InAl₂P₂As (space group Imm2, no. 44) was studied in GFN1-xTB (tight binding), where its polycrystalline shear modulus in the Voigt-Reuss-Hill approximation equals 25.57 GPa, its polycrystalline Young's modulus (Hill) equals 68.17 GPa, its Hill-averaged Poisson ratio equals 0.333, its polycrystalline longitudinal elastic wave velocity vl equals 5.284 km/s, its polycrystalline transverse sound velocity equals 2.643 km/s and its elastic Debye temperature θD equals 309.9 K.

Si(Ge) (next to 6 Os and 3 Sc) in ScOsGe (space group P6̄2m, no. 189) (1 in 9) was studied in AM05, where its DOS near EF (about ±0.4 eV) equals 0.287 states/eV per atom.

Within HSE06 hybrid DFT, cubic perovskite rubidium calcium hydride is found to have a hole eff. mass (directional harmonic avg.) of 1.716 m0, a polycrystalline shear modulus in the Voigt-Reuss-Hill approximation of 19.92 GPa, a polycrystalline Young's modulus (Hill) of 47.22 GPa, a C11 of 53.40 GPa, a C12 of 10.81 GPa and a C44 of 19.05 GPa.

The (110) facet of Zr₅C₂N₃ (space group I4/mmm, no. 139) (4.6 Å film) was studied in SOGGA, where its DOS near EF (about ±0.2 eV) equals 0.435 states/eV per atom.